{"formula": "KLiTeI6", "sg": "P312", "xc": "r2SCAN + spin-orbit coupling", "energy separation of the spin-split valence bands [meV]": 110, "conduction-electron spin splitting [meV]": 270}
{"formula": "strontium boroarsenate (SrBAsO5)", "sg": "P3121, No. 152", "xc": "r2SCAN + spin-orbit coupling", "energy separation of the spin-split valence bands [meV]": 0.00, "conduction-electron spin splitting [meV]": 0.00}
{"formula": "FrH2", "sg": "C2/m", "xc": "r2SCAN + spin-orbit coupling", "energy separation of the spin-split valence bands [meV]": 0.00, "linear-in-k valence-band spin-splitting parameter [eV Å]": 0.00, "conduction-electron spin splitting [meV]": 0.00, "spin-splitting parameter α of the conduction band [eV Å]": 0.00}
{"formula": "C12H18Br2N2O2", "sg": "P-1", "xc": "r2SCAN + spin-orbit coupling", "energy separation of the spin-split valence bands [meV]": 0.00, "linear-in-k valence-band spin-splitting parameter [eV Å]": 0.00, "conduction-electron spin splitting [meV]": 0.00, "spin-splitting parameter α of the conduction band [eV Å]": 0.00}
{"formula": "C18H18N2O", "sg": "P-1", "xc": "r2SCAN + spin-orbit coupling", "energy separation of the spin-split valence bands [meV]": 0.00, "linear-in-k valence-band spin-splitting parameter [eV Å]": 0.00, "conduction-electron spin splitting [meV]": 0.00, "spin-splitting parameter α of the conduction band [eV Å]": 0.00}
{"formula": "Rb2H2Se", "sg": "C2/c, No. 15", "xc": "r2SCAN + spin-orbit coupling", "energy separation of the spin-split valence bands [meV]": 0.00, "linear-in-k valence-band spin-splitting parameter [eV Å]": 0.00, "conduction-electron spin splitting [meV]": 0.00, "spin-splitting parameter α of the conduction band [eV Å]": 0.00}
{"formula": "stronadelphite (strontium fluoroapatite)", "xc": "r2SCAN + spin-orbit coupling", "energy separation of the spin-split valence bands [meV]": 0.00, "linear-in-k valence-band spin-splitting parameter [eV Å]": 0.00, "conduction-electron spin splitting [meV]": 0.00, "spin-splitting parameter α of the conduction band [eV Å]": 0.00}
{"formula": "ordered Cs0.5K0.5Cl3", "sg": "P2/m, No. 10", "xc": "r2SCAN + spin-orbit coupling", "energy separation of the spin-split valence bands [meV]": 0.00, "linear-in-k valence-band spin-splitting parameter [eV Å]": 0.00, "conduction-electron spin splitting [meV]": 0.00, "spin-splitting parameter α of the conduction band [eV Å]": 0.00}
{"formula": "KTl2PO4", "sg": "Pmn21, No. 31", "xc": "r2SCAN + spin-orbit coupling", "energy separation of the spin-split valence bands [meV]": 0.00, "linear-in-k valence-band spin-splitting parameter [eV Å]": 0.11, "conduction-electron spin splitting [meV]": 0.00, "spin-splitting parameter α of the conduction band [eV Å]": 0.20}
{"formula": "RbP5", "sg": "Pmc21, No. 26", "xc": "r2SCAN + spin-orbit coupling", "energy separation of the spin-split valence bands [meV]": 0.00, "conduction-electron spin splitting [meV]": 0.00}
{"formula": "sodium orthophosphate (Na3PO4)", "sg": "Pmn21, No. 31", "xc": "r2SCAN + spin-orbit coupling", "energy separation of the spin-split valence bands [meV]": 0.00, "conduction-electron spin splitting [meV]": 0.00}
{"formula": "PbLuCuSe3", "sg": "Cmcm, No. 63", "xc": "r2SCAN + spin-orbit coupling", "energy separation of the spin-split valence bands [meV]": 0.00, "linear-in-k valence-band spin-splitting parameter [eV Å]": 0.00, "conduction-electron spin splitting [meV]": 0.00, "spin-splitting parameter α of the conduction band [eV Å]": 0.00}
{"formula": "Rb3ScF6", "sg": "Fm-3m", "xc": "r2SCAN + spin-orbit coupling", "energy separation of the spin-split valence bands [meV]": 0.00, "linear-in-k valence-band spin-splitting parameter [eV Å]": 0.00, "conduction-electron spin splitting [meV]": 0.00, "spin-splitting parameter α of the conduction band [eV Å]": 0.00}
{"formula": "Sr2OBr2", "sg": "Ibam, No. 72", "xc": "r2SCAN + spin-orbit coupling", "energy separation of the spin-split valence bands [meV]": 0.00, "linear-in-k valence-band spin-splitting parameter [eV Å]": 0.00, "conduction-electron spin splitting [meV]": 0.00, "spin-splitting parameter α of the conduction band [eV Å]": 0.00}
{"formula": "Cs2LiGaCl6", "sg": "P-3m1, No. 164", "xc": "r2SCAN + spin-orbit coupling", "energy separation of the spin-split valence bands [meV]": 0.00, "linear-in-k valence-band spin-splitting parameter [eV Å]": 0.00, "conduction-electron spin splitting [meV]": 0.00, "spin-splitting parameter α of the conduction band [eV Å]": 0.00}
{"formula": "ZnInGaTe2Se2", "sg": "C2", "xc": "r2SCAN + spin-orbit coupling", "energy separation of the spin-split valence bands [meV]": 0.00, "linear-in-k valence-band spin-splitting parameter [eV Å]": 0.14, "conduction-electron spin splitting [meV]": 7, "spin-splitting parameter α of the conduction band [eV Å]": 0.28}
{"formula": "FrYCdS3", "sg": "Cmcm, No. 63", "xc": "r2SCAN + spin-orbit coupling", "energy separation of the spin-split valence bands [meV]": 0.00, "linear-in-k valence-band spin-splitting parameter [eV Å]": 0.00, "conduction-electron spin splitting [meV]": 0.00, "spin-splitting parameter α of the conduction band [eV Å]": 0.00}
{"formula": "PaON", "sg": "Pnma", "xc": "r2SCAN + spin-orbit coupling", "energy separation of the spin-split valence bands [meV]": 0.00, "linear-in-k valence-band spin-splitting parameter [eV Å]": 0.00, "conduction-electron spin splitting [meV]": 0.00, "spin-splitting parameter α of the conduction band [eV Å]": 0.00}
{"formula": "FrNa2BS3", "sg": "Pmmn, No. 59", "xc": "r2SCAN + spin-orbit coupling", "energy separation of the spin-split valence bands [meV]": 0.00, "linear-in-k valence-band spin-splitting parameter [eV Å]": 0.00, "conduction-electron spin splitting [meV]": 0.00, "spin-splitting parameter α of the conduction band [eV Å]": 0.00}
{"formula": "CsRb2MgF5", "sg": "Immm, No. 71", "xc": "r2SCAN + spin-orbit coupling", "energy separation of the spin-split valence bands [meV]": 0.00, "linear-in-k valence-band spin-splitting parameter [eV Å]": 0.00, "conduction-electron spin splitting [meV]": 0.00, "spin-splitting parameter α of the conduction band [eV Å]": 0.00}
{"formula": "Rb3Be2PaO6", "sg": "P-3m1, No. 164", "xc": "r2SCAN + spin-orbit coupling", "energy separation of the spin-split valence bands [meV]": 0.00, "linear-in-k valence-band spin-splitting parameter [eV Å]": 0.00, "conduction-electron spin splitting [meV]": 0.00, "spin-splitting parameter α of the conduction band [eV Å]": 0.00}
{"formula": "Rb2CaZnF6", "sg": "Fm-3m, No. 225", "xc": "r2SCAN + spin-orbit coupling", "energy separation of the spin-split valence bands [meV]": 0.00, "linear-in-k valence-band spin-splitting parameter [eV Å]": 0.00, "conduction-electron spin splitting [meV]": 0.00, "spin-splitting parameter α of the conduction band [eV Å]": 0.00}
{"formula": "Li2SrBe4O6", "sg": "P4/ncc, No. 130", "xc": "r2SCAN + spin-orbit coupling", "energy separation of the spin-split valence bands [meV]": 0.00, "linear-in-k valence-band spin-splitting parameter [eV Å]": 0.00, "conduction-electron spin splitting [meV]": 0.00, "spin-splitting parameter α of the conduction band [eV Å]": 0.00}
{"formula": "Rb2K2O(NO2)2", "sg": "Immm", "xc": "r2SCAN + spin-orbit coupling", "energy separation of the spin-split valence bands [meV]": 0.00, "linear-in-k valence-band spin-splitting parameter [eV Å]": 0.00, "conduction-electron spin splitting [meV]": 0.00, "spin-splitting parameter α of the conduction band [eV Å]": 0.00}
{"formula": "Ra3CdNb2O9", "sg": "P-3m1", "xc": "r2SCAN + spin-orbit coupling", "energy separation of the spin-split valence bands [meV]": 0.00, "linear-in-k valence-band spin-splitting parameter [eV Å]": 0.00, "conduction-electron spin splitting [meV]": 0.00, "spin-splitting parameter α of the conduction band [eV Å]": 0.00}
{"formula": "AgC4PN4F2", "sg": "Pbcm", "xc": "r2SCAN + spin-orbit coupling", "energy separation of the spin-split valence bands [meV]": 0.00, "linear-in-k valence-band spin-splitting parameter [eV Å]": 0.00, "conduction-electron spin splitting [meV]": 0.00, "spin-splitting parameter α of the conduction band [eV Å]": 0.00}
{"formula": "C19H12BrN3O2", "sg": "P-1", "xc": "r2SCAN + spin-orbit coupling", "energy separation of the spin-split valence bands [meV]": 0.00, "linear-in-k valence-band spin-splitting parameter [eV Å]": 0.00, "conduction-electron spin splitting [meV]": 0.00, "spin-splitting parameter α of the conduction band [eV Å]": 0.00}
{"formula": "SrP6N12H4", "sg": "Fmm2, No. 42", "xc": "r2SCAN + spin-orbit coupling", "energy separation of the spin-split valence bands [meV]": 0.00, "conduction-electron spin splitting [meV]": 0.00}
{"formula": "Na2SnTeS4", "sg": "I-4, No. 82", "xc": "r2SCAN + spin-orbit coupling", "energy separation of the spin-split valence bands [meV]": 20, "linear-in-k valence-band spin-splitting parameter [eV Å]": 0.07, "conduction-electron spin splitting [meV]": 23}
{"formula": "CaPb2I6", "sg": "R-3m, No. 166", "xc": "r2SCAN + spin-orbit coupling", "energy separation of the spin-split valence bands [meV]": 0.00, "linear-in-k valence-band spin-splitting parameter [eV Å]": 0.00, "conduction-electron spin splitting [meV]": 0.00, "spin-splitting parameter α of the conduction band [eV Å]": 0.00}
{"formula": "CaMo2O7", "sg": "P21", "xc": "r2SCAN + spin-orbit coupling", "energy separation of the spin-split valence bands [meV]": 2, "conduction-electron spin splitting [meV]": 20}
{"formula": "InTaF6", "sg": "R-3m, No. 166", "xc": "r2SCAN + spin-orbit coupling", "energy separation of the spin-split valence bands [meV]": 0.00, "linear-in-k valence-band spin-splitting parameter [eV Å]": 0.00, "conduction-band split-off energy [eV]": 0.43, "conduction-electron spin splitting [meV]": 0.00, "spin-splitting parameter α of the conduction band [eV Å]": 0.00}